Computed values

## AlSi2P5 (P21)
HSE06 results
computed band gap: 0.20 eV